Simulation summary

Within RPBE on r2SCAN geometries, one impact of a neutral 25 eV H atom on rearranged form of amorphous SiO2 with F (incident along the normal, on a line that passes 0.56 Å from F 1.4 Å below the top and 0.92 Å from Si 2.3 Å below the top, slab at 0 K, at the moment of the greatest force on the projectile) (remark: not checked against measurements; one trajectory, not a mean; a learned potential made the glass) is found to have a P.E. w.r.t. the resting slab and a non-interacting projectile of 20.12 eV.
Within r²SCAN, one impact of a neutral 25 eV He atom on pristine tungsten (100) surface (incident along the normal, on a line that passes 1.16 Å from W at the top and 1.63 Å from W at the top, slab at 0 K, at the moment of the greatest force on the projectile) (remark: not checked against measurements; one trajectory, not a mean) is found to have a P.E. w.r.t. the resting slab and a non-interacting projectile of 22.20 eV.
One impact of a neutral 25 eV Kr atom on adsorbate-free buckled-dimer Si(100)-p(2×2) surface (incident along the normal, on a line that passes 1.79 Å from Si at the top and 0.84 Å from Si 1.4 Å below the top, slab at 0 K, at the moment of the greatest force on the projectile) was studied in r²SCAN (remark: not checked against measurements; one trajectory, not a mean), where its P.E. w.r.t. the resting slab and a non-interacting projectile equals 7.63 eV.
One impact of a neutral 25 eV Cl atom on monolayer of MoS2 (incident along the normal, on a line that passes 1.44 Å from S at the top and 1.89 Å from S at the top, slab at 0 K, at the moment of the greatest force on the projectile) was studied in PBEsol on r2SCAN geometries (remark: not checked against measurements; one trajectory, not a mean), where its P.E. w.r.t. the resting slab and a non-interacting projectile equals 8.73 eV.
One impact of a neutral 25 eV He atom on structurally reorganized variant of NH$_{2}$- and NH-bearing amorphous Si$_{3}$N$_{4}$ (incident along the normal, on a line that passes 1.12 Å from N 4.2 Å below the top and 0.41 Å from Si 5.2 Å below the top, slab at 0 K, at the moment of the greatest force on the projectile) was studied in PBEsol on r2SCAN geometries (remark: not checked against measurements; the pseudopotentials make the closest collision's repulsion too low; one trajectory, not a mean; a learned potential made the glass), where its P.E. w.r.t. the resting slab and a non-interacting projectile equals 13.83 eV.
Within r²SCAN, one impact of a neutral 25 eV F atom on clean TiN(100) (incident along the normal, on a line that passes 1.08 Å from N at the top and 1.12 Å from Ti 0.2 Å below the top, slab at 0 K, at the moment of the greatest force on the projectile) (remark: not checked against measurements; one trajectory, not a mean) is found to have a P.E. w.r.t. the resting slab and a non-interacting projectile of 11.07 eV.
Within RPBE on r2SCAN geometries, one impact of a neutral 25 eV Ar atom on bare monoclinic ZrO2(-111) (incident along the normal, on a line that passes 0.79 Å from O 1.2 Å below the top and 1.61 Å from Zr 1.2 Å below the top, slab at 0 K, at the moment of the greatest force on the projectile) (remark: not checked against measurements; one trajectory, not a mean) is found to have a P.E. w.r.t. the resting slab and a non-interacting projectile of 12.65 eV.
Within PBEsol on r2SCAN geometries, one impact of a neutral 5 eV Cl atom on freestanding graphene (incident along the normal, aimed at a point 0.1 Å from the highest C atom, on a line that passes 0.10 Å from C at the top and 1.36 Å from C at the top, slab at 0 K, at the moment of the greatest force on the projectile) (remark: not checked against measurements; one trajectory, not a mean) is found to have a P.E. w.r.t. the resting slab and a non-interacting projectile of 2.34 eV.
Within r²SCAN, one impact of a neutral 50 eV Ar atom on clean Si$_{0.5}$Ge$_{0.5}$(100) p(2x2) slab with tilted dimers (incident at 55° from the normal, on a line that passes 0.66 Å from Si 3.0 Å below the top and 1.91 Å from Si 1.8 Å below the top, slab at 0 K, at the moment of the greatest force on the projectile) (remark: not checked against measurements; one trajectory, not a mean) is found to have a P.E. w.r.t. the resting slab and a non-interacting projectile of 17.23 eV.
Within PBEsol on r2SCAN geometries, one impact of a neutral 25 eV Ar atom on bare Ru(0001) (incident along the normal, on a line that passes 0.77 Å from Ru at the top and 1.30 Å from Ru 2.0 Å below the top, slab at 0 K, at the moment of the greatest force on the projectile) (remark: not checked against measurements; one trajectory, not a mean) is found to have a P.E. w.r.t. the resting slab and a non-interacting projectile of 14.80 eV.
One impact of a neutral 50 eV Xe atom on clean m-HfO$_{2}$($\bar{1}$11) (incident along the normal, on a line that passes 0.80 Å from O 1.2 Å below the top and 1.59 Å from Hf 1.2 Å below the top, slab at 0 K, at the moment of the greatest force on the projectile) was studied in PBEsol on r2SCAN geometries (remark: not checked against measurements; one trajectory, not a mean), where its P.E. w.r.t. the resting slab and a non-interacting projectile equals 18.16 eV.
One impact of a neutral 25 eV Ar atom on bare anatase TiO2(101) (incident along the normal, aimed at a point 0.1 Å from the highest Ti atom, on a line that passes 1.58 Å from O at the top and 0.10 Å from Ti 0.9 Å below the top, slab at 0 K, at the moment of the greatest force on the projectile) was studied in RPBE on r2SCAN geometries (remark: not checked against measurements; one trajectory, not a mean), where its P.E. w.r.t. the resting slab and a non-interacting projectile equals 16.26 eV.